{"formula": "C10H7F3O3", "sg": "P-1", "xc": "r²SCAN+rVV10 shifted to the HSE06 gap", "energy at which direct absorption first reaches 1 per micrometre [eV]": 3.85, "calculated energy difference ΔE (absorption onset minus band gap) [eV]": 0.09, "energy at which direct absorption first reaches 10 per micrometre [eV]": 3.95, "linear absorption coefficient (direct transitions, 589 nm) [per μm]": 0.00, "photovoltaic efficiency limit of a 0.5 μm film from direct optical transitions [%]": 0.2}
{"formula": "Na3WF8", "sg": "C2/c", "xc": "r²SCAN+U shifted to the HSE06 gap", "energy at which direct absorption first reaches 1 per micrometre [eV]": 6.69, "calculated energy difference ΔE (absorption onset minus band gap) [eV]": 3.29, "energy at which direct absorption first reaches 10 per micrometre [eV]": 7.74, "linear absorption coefficient (direct transitions, 589 nm) [per μm]": 0.00, "photovoltaic efficiency limit of a 0.5 μm film from direct optical transitions [%]": 0.0}
{"formula": "uranyl selenite", "sg": "P2_1/m", "xc": "r²SCAN+rVV10 shifted to the HSE06 gap", "energy at which direct absorption first reaches 1 per micrometre [eV]": 4.34, "calculated energy difference ΔE (absorption onset minus band gap) [eV]": 0.21, "energy at which direct absorption first reaches 10 per micrometre [eV]": 4.56, "linear absorption coefficient (direct transitions, 589 nm) [per μm]": 0.00, "photovoltaic efficiency limit of a 0.5 μm film from direct optical transitions [%]": 0.0}
{"formula": "C28H26Mn2N4O10", "sg": "P-1", "xc": "r²SCAN+rVV10 shifted to the HSE06 gap", "energy at which direct absorption first reaches 1 per micrometre [eV]": 3.58, "calculated energy difference ΔE (absorption onset minus band gap) [eV]": 0.89, "energy at which direct absorption first reaches 10 per micrometre [eV]": 4.81, "linear absorption coefficient (direct transitions, 589 nm) [per μm]": 0.00, "photovoltaic efficiency limit of a 0.5 μm film from direct optical transitions [%]": 1.6}
{"formula": "Sr5TeSe4", "sg": "I4/m", "xc": "r²SCAN+rVV10 shifted to the HSE06 gap", "energy at which direct absorption first reaches 1 per micrometre [eV]": 3.43, "calculated energy difference ΔE (absorption onset minus band gap) [eV]": 0.54, "energy at which direct absorption first reaches 10 per micrometre [eV]": 3.69, "linear absorption coefficient (direct transitions, 589 nm) [per μm]": 0.00, "photovoltaic efficiency limit of a 0.5 μm film from direct optical transitions [%]": 1.7}
{"formula": "CsLi2ScI6", "sg": "R-3", "xc": "r²SCAN shifted to the HSE06 gap with spin–orbit coupling", "energy at which direct absorption first reaches 1 per micrometre [eV]": 3.28, "calculated energy difference ΔE (absorption onset minus band gap) [eV]": 0.12, "energy at which direct absorption first reaches 10 per micrometre [eV]": 3.56, "linear absorption coefficient (direct transitions, 589 nm) [per μm]": 0.00, "photovoltaic efficiency limit of a 0.5 μm film from direct optical transitions [%]": 2.3}
{"formula": "C24H24MnN6O10", "sg": "P-1", "xc": "r²SCAN+rVV10 shifted to the HSE06 gap", "energy at which direct absorption first reaches 1 per micrometre [eV]": 5.03, "calculated energy difference ΔE (absorption onset minus band gap) [eV]": 1.71, "energy at which direct absorption first reaches 10 per micrometre [eV]": 5.08, "linear absorption coefficient (direct transitions, 589 nm) [per μm]": 0.00, "photovoltaic efficiency limit of a 0.5 μm film from direct optical transitions [%]": 0.3}
{"formula": "strontium tellurite", "sg": "C2", "xc": "r²SCAN shifted to the HSE06 gap", "energy at which direct absorption first reaches 1 per micrometre [eV]": 4.79, "calculated energy difference ΔE (absorption onset minus band gap) [eV]": 0.07, "energy at which direct absorption first reaches 10 per micrometre [eV]": 5.13, "linear absorption coefficient (direct transitions, 589 nm) [per μm]": 0.00, "photovoltaic efficiency limit of a 0.5 μm film from direct optical transitions [%]": 0.0}
{"formula": "Sr2InO3F", "sg": "P4/nmm", "xc": "r²SCAN shifted to the HSE06 gap", "energy at which direct absorption first reaches 1 per micrometre [eV]": 4.55, "calculated energy difference ΔE (absorption onset minus band gap) [eV]": 0.99, "energy at which direct absorption first reaches 10 per micrometre [eV]": 5.29, "linear absorption coefficient (direct transitions, 589 nm) [per μm]": 0.00, "photovoltaic efficiency limit of a 0.5 μm film from direct optical transitions [%]": 0.0}
{"formula": "PuClF2", "sg": "Cmcm", "xc": "r²SCAN shifted to the HSE06 gap", "energy at which direct absorption first reaches 1 per micrometre [eV]": 3.46, "calculated energy difference ΔE (absorption onset minus band gap) [eV]": 0.08, "energy at which direct absorption first reaches 10 per micrometre [eV]": 3.48, "linear absorption coefficient (direct transitions, 589 nm) [per μm]": 0.00, "photovoltaic efficiency limit of a 0.5 μm film from direct optical transitions [%]": 1.3}
{"formula": "BaSbAsO6", "sg": "P312", "xc": "r²SCAN shifted to the HSE06 gap", "energy at which direct absorption first reaches 1 per micrometre [eV]": 5.56, "calculated energy difference ΔE (absorption onset minus band gap) [eV]": 0.57, "energy at which direct absorption first reaches 10 per micrometre [eV]": 5.89, "linear absorption coefficient (direct transitions, 589 nm) [per μm]": 0.00, "photovoltaic efficiency limit of a 0.5 μm film from direct optical transitions [%]": 0.0}
{"formula": "Cs2SrAs2O6", "sg": "R-3m", "xc": "r²SCAN shifted to the HSE06 gap", "energy at which direct absorption first reaches 1 per micrometre [eV]": 5.08, "calculated energy difference ΔE (absorption onset minus band gap) [eV]": 0.02, "energy at which direct absorption first reaches 10 per micrometre [eV]": 5.54, "linear absorption coefficient (direct transitions, 589 nm) [per μm]": 0.00, "photovoltaic efficiency limit of a 0.5 μm film from direct optical transitions [%]": 0.0}
{"formula": "CaMg30CoO32", "sg": "P4/mmm", "xc": "r²SCAN+U shifted to the HSE06 gap", "energy at which direct absorption first reaches 1 per micrometre [eV]": 6.14, "calculated energy difference ΔE (absorption onset minus band gap) [eV]": 1.50, "energy at which direct absorption first reaches 10 per micrometre [eV]": 7.00, "linear absorption coefficient (direct transitions, 589 nm) [per μm]": 0.00, "photovoltaic efficiency limit of a 0.5 μm film from direct optical transitions [%]": 0.0}
{"formula": "Na3Tm2ScO6", "sg": "C2/m", "xc": "r²SCAN shifted to the HSE06 gap", "remark": "4f levels left out", "energy at which direct absorption first reaches 1 per micrometre [eV]": 6.30, "calculated energy difference ΔE (absorption onset minus band gap) [eV]": 0.16, "energy at which direct absorption first reaches 10 per micrometre [eV]": 6.51, "linear absorption coefficient (direct transitions, 589 nm) [per μm]": 0.00, "photovoltaic efficiency limit of a 0.5 μm film from direct optical transitions [%]": 0.0}
{"formula": "AgMn6(P3O10)(P2O7)2", "sg": "P2_1/m", "xc": "r²SCAN+U shifted to the HSE06 gap", "energy at which direct absorption first reaches 1 per micrometre [eV]": 5.75, "calculated energy difference ΔE (absorption onset minus band gap) [eV]": 2.06, "energy at which direct absorption first reaches 10 per micrometre [eV]": 7.35, "linear absorption coefficient (direct transitions, 589 nm) [per μm]": 0.00, "photovoltaic efficiency limit of a 0.5 μm film from direct optical transitions [%]": 0.0}
{"formula": "Na2BaPa2O7", "sg": "I4/mmm", "xc": "r²SCAN shifted to the HSE06 gap with spin–orbit coupling", "energy at which direct absorption first reaches 1 per micrometre [eV]": 5.12, "calculated energy difference ΔE (absorption onset minus band gap) [eV]": 0.55, "energy at which direct absorption first reaches 10 per micrometre [eV]": 5.80, "linear absorption coefficient (direct transitions, 589 nm) [per μm]": 0.00, "photovoltaic efficiency limit of a 0.5 μm film from direct optical transitions [%]": 0.0}
{"formula": "NaH2PO2", "sg": "C2/m", "xc": "r²SCAN+rVV10 shifted to the HSE06 gap", "energy at which direct absorption first reaches 1 per micrometre [eV]": 6.95, "calculated energy difference ΔE (absorption onset minus band gap) [eV]": 0.25, "energy at which direct absorption first reaches 10 per micrometre [eV]": 7.48, "linear absorption coefficient (direct transitions, 589 nm) [per μm]": 0.00, "photovoltaic efficiency limit of a 0.5 μm film from direct optical transitions [%]": 0.0}
{"formula": "YAtCl2", "sg": "C2/m", "xc": "r²SCAN+rVV10 shifted to the HSE06 gap", "energy at which direct absorption first reaches 1 per micrometre [eV]": 4.14, "calculated energy difference ΔE (absorption onset minus band gap) [eV]": 0.29, "energy at which direct absorption first reaches 10 per micrometre [eV]": 4.25, "linear absorption coefficient (direct transitions, 589 nm) [per μm]": 0.00, "photovoltaic efficiency limit of a 0.5 μm film from direct optical transitions [%]": 0.0}
{"formula": "Cs2RbMnO4", "sg": "Imm2", "xc": "r²SCAN+U shifted to the HSE06 gap", "energy at which direct absorption first reaches 1 per micrometre [eV]": 3.75, "calculated energy difference ΔE (absorption onset minus band gap) [eV]": 0.01, "energy at which direct absorption first reaches 10 per micrometre [eV]": 3.95, "linear absorption coefficient (direct transitions, 589 nm) [per μm]": 0.00, "photovoltaic efficiency limit of a 0.5 μm film from direct optical transitions [%]": 0.4}
{"formula": "Mg30FeSnO32", "sg": "P4/mmm", "xc": "r²SCAN+U shifted to the HSE06 gap", "energy at which direct absorption first reaches 1 per micrometre [eV]": 3.01, "calculated energy difference ΔE (absorption onset minus band gap) [eV]": 0.12, "energy at which direct absorption first reaches 10 per micrometre [eV]": 3.46, "linear absorption coefficient (direct transitions, 589 nm) [per μm]": 0.00, "photovoltaic efficiency limit of a 0.5 μm film from direct optical transitions [%]": 3.9}
{"formula": "Ag2MgF8", "sg": "P2_1/c", "xc": "r²SCAN shifted to the HSE06 gap", "energy at which direct absorption first reaches 1 per micrometre [eV]": 3.32, "calculated energy difference ΔE (absorption onset minus band gap) [eV]": 0.13, "energy at which direct absorption first reaches 10 per micrometre [eV]": 4.22, "linear absorption coefficient (direct transitions, 589 nm) [per μm]": 0.00, "photovoltaic efficiency limit of a 0.5 μm film from direct optical transitions [%]": 2.1}
{"formula": "La3ONS2", "sg": "C2/m", "xc": "r²SCAN shifted to the HSE06 gap", "energy at which direct absorption first reaches 1 per micrometre [eV]": 3.22, "calculated energy difference ΔE (absorption onset minus band gap) [eV]": 0.30, "energy at which direct absorption first reaches 10 per micrometre [eV]": 3.76, "linear absorption coefficient (direct transitions, 589 nm) [per μm]": 0.00, "photovoltaic efficiency limit of a 0.5 μm film from direct optical transitions [%]": 2.7}
{"formula": "C4H14N2O10S2V", "sg": "P-1", "xc": "r²SCAN+U+rVV10 shifted to the HSE06 gap", "energy at which direct absorption first reaches 1 per micrometre [eV]": 6.08, "calculated energy difference ΔE (absorption onset minus band gap) [eV]": 1.81, "energy at which direct absorption first reaches 10 per micrometre [eV]": 7.10, "linear absorption coefficient (direct transitions, 589 nm) [per μm]": 0.00, "photovoltaic efficiency limit of a 0.5 μm film from direct optical transitions [%]": 0.0}
{"formula": "Li2Be2O3", "sg": "C2/c", "xc": "r²SCAN shifted to the HSE06 gap", "energy at which direct absorption first reaches 1 per micrometre [eV]": 8.52, "calculated energy difference ΔE (absorption onset minus band gap) [eV]": 0.04, "energy at which direct absorption first reaches 10 per micrometre [eV]": 9.04, "linear absorption coefficient (direct transitions, 589 nm) [per μm]": 0.00, "photovoltaic efficiency limit of a 0.5 μm film from direct optical transitions [%]": 0.0}
{"formula": "C12H12Cu3N8", "sg": "P-1", "xc": "r²SCAN+rVV10 shifted to the HSE06 gap", "energy at which direct absorption first reaches 1 per micrometre [eV]": 3.14, "calculated energy difference ΔE (absorption onset minus band gap) [eV]": 0.09, "energy at which direct absorption first reaches 10 per micrometre [eV]": 5.75, "linear absorption coefficient (direct transitions, 589 nm) [per μm]": 0.00, "photovoltaic efficiency limit of a 0.5 μm film from direct optical transitions [%]": 2.0}
{"formula": "C9H16N2O3", "sg": "P-1", "xc": "r²SCAN+rVV10 shifted to the HSE06 gap", "energy at which direct absorption first reaches 1 per micrometre [eV]": 5.51, "calculated energy difference ΔE (absorption onset minus band gap) [eV]": 0.07, "energy at which direct absorption first reaches 10 per micrometre [eV]": 5.59, "linear absorption coefficient (direct transitions, 589 nm) [per μm]": 0.00, "photovoltaic efficiency limit of a 0.5 μm film from direct optical transitions [%]": 0.0}
{"formula": "PbTcCl6", "sg": "C2/m", "xc": "r²SCAN+rVV10 shifted to the HSE06 gap", "energy at which direct absorption first reaches 1 per micrometre [eV]": 2.89, "calculated energy difference ΔE (absorption onset minus band gap) [eV]": 0.07, "energy at which direct absorption first reaches 10 per micrometre [eV]": 2.95, "linear absorption coefficient (direct transitions, 589 nm) [per μm]": 0.00, "photovoltaic efficiency limit of a 0.5 μm film from direct optical transitions [%]": 5.7}
{"formula": "CaZnSnO4", "sg": "Imma", "xc": "r²SCAN shifted to the HSE06 gap", "energy at which direct absorption first reaches 1 per micrometre [eV]": 4.59, "calculated energy difference ΔE (absorption onset minus band gap) [eV]": 1.23, "energy at which direct absorption first reaches 10 per micrometre [eV]": 5.23, "linear absorption coefficient (direct transitions, 589 nm) [per μm]": 0.00, "photovoltaic efficiency limit of a 0.5 μm film from direct optical transitions [%]": 0.1}
{"formula": "Cd2(SO4)(OH)2", "sg": "C2/c", "xc": "r²SCAN shifted to the HSE06 gap", "energy at which direct absorption first reaches 1 per micrometre [eV]": 5.35, "calculated energy difference ΔE (absorption onset minus band gap) [eV]": 0.78, "energy at which direct absorption first reaches 10 per micrometre [eV]": 6.45, "linear absorption coefficient (direct transitions, 589 nm) [per μm]": 0.00, "photovoltaic efficiency limit of a 0.5 μm film from direct optical transitions [%]": 0.0}
{"formula": "Cs2PoBr2Cl4", "sg": "I4/mmm", "xc": "r²SCAN shifted to the HSE06 gap with spin–orbit coupling", "energy at which direct absorption first reaches 1 per micrometre [eV]": 2.96, "calculated energy difference ΔE (absorption onset minus band gap) [eV]": 0.39, "energy at which direct absorption first reaches 10 per micrometre [eV]": 2.97, "linear absorption coefficient (direct transitions, 589 nm) [per μm]": 0.00, "photovoltaic efficiency limit of a 0.5 μm film from direct optical transitions [%]": 4.3}
{"formula": "BiPd2F11", "sg": "I4/mcm", "xc": "r²SCAN shifted to the HSE06 gap", "energy at which direct absorption first reaches 1 per micrometre [eV]": 3.08, "calculated energy difference ΔE (absorption onset minus band gap) [eV]": 0.30, "energy at which direct absorption first reaches 10 per micrometre [eV]": 3.48, "linear absorption coefficient (direct transitions, 589 nm) [per μm]": 0.00, "photovoltaic efficiency limit of a 0.5 μm film from direct optical transitions [%]": 3.4}
{"formula": "ZnGeF4", "sg": "P-1", "xc": "r²SCAN+rVV10 shifted to the HSE06 gap", "energy at which direct absorption first reaches 1 per micrometre [eV]": 5.65, "calculated energy difference ΔE (absorption onset minus band gap) [eV]": 0.36, "energy at which direct absorption first reaches 10 per micrometre [eV]": 5.96, "linear absorption coefficient (direct transitions, 589 nm) [per μm]": 0.00, "photovoltaic efficiency limit of a 0.5 μm film from direct optical transitions [%]": 0.0}